Computed values

hydroxyl-covered monoclinic HfO2(-111) with OH densities of 2.3 nm⁻² (terminal) and 2.3 nm⁻² (bridging), surface Hf atom (bonded to 6 O, and to Cl of the adsorbate; 1.9 Å below the adsorbate-free surface's top heavy atom; one of 2 alike) beside intact adsorbed SnCl4, surface coverage 0.76 nm⁻² by r²SCAN+rVV10 (remark: a bond of the surface opens) → minimum Hf–O bond length 2.01 Å, d_max(Hf–O) 2.26 Å, d(Hf–Cl_ads) 2.92 Å